Calculated properties

crystal & symmetry & case & theory & remark & result \\
\hline
cubic Mn$_{2}$VTa & Fm$\bar{3}$m & - & r²SCAN & - & volume 13 Å³/atom \\
VW4 & R-3m & (12-35) surface & r²SCAN & - & work function 4.2 eV \\
cubic Sc$_{4}$As$_{3}$Se & Pm$\bar{3}$m & spin-orbit: if heavy & r²SCAN & - & phonon-limited resistivity at 300 K along the best direction in r2SCAN, with any correction for spin-orbit coupling 18.20 μΩ cm; ratio of the highest to the lowest resistivity by direction in r2SCAN, with any correction for spin-orbit coupling 1.00; phonon-limited resistivity at 77 K by Ziman's formula in r2SCAN, with any correction for spin-orbit coupling 1.84 μΩ cm; rise of the phonon-limited resistivity with temperature at 300 K in r2SCAN, with any correction for spin-orbit coupling 0.386 % per K; Drude lifetime of the electrons at 300 K in r2SCAN, with any correction for spin-orbit coupling 19.8 fs; plasma energy in r2SCAN, with any correction for spin-orbit coupling 3.68 eV \\
orthorhombic ordered ZnSe$_{0.25}$S$_{0.75}$ & Amm2 & - & r²SCAN & - & formation energy -0.9 eV/atom \\
PbRh2TiO6 & C2/m & - & r²SCAN & - & formation energy -1.6 eV/atom \\
PbBi3 & R-3m & - & r2SCAN+D4 & - & volume 34 Å³/atom \\
cubic vanadium difluoride & Pa$\bar{3}$ & temperature: 300 & r²SCAN & - & share of the heat-carrying phonons' scattering that is by four-phonon collisions at 300 K by the Boltzmann equation in r2SCAN 7.0 %; free path beyond which half of the heat is carried at 300 K by the Boltzmann equation in r2SCAN 25.0 nm \\
LaMo6Se8 & R-3 & - & r²SCAN & the magnetic order is undecided & magnetic moment 0.0 μB/atom \\
hexagonal BeHfGe & P6$_{3}$/mmc & - & r2SCAN+rVV10 & - & magnetic moment 0.0 μB/atom \\
Na2Sr2N & P-3m1 & - & r²SCAN & - & density 2.35 g/cm³; energy above competing phases 3 meV/atom; cohesive energy 2.51 eV/atom; states at Fermi level 0.37 per eV per atom \\
trigonal ordered InAs$_{0.5}$P$_{0.5}$ & P3m1 & - & r2SCAN+rVV10 & - & volume 27 Å³/atom \\
ScAl(BO3)2 & R-3 & no spin & r2SCAN+U & - & density 3.53 g/cm³ \\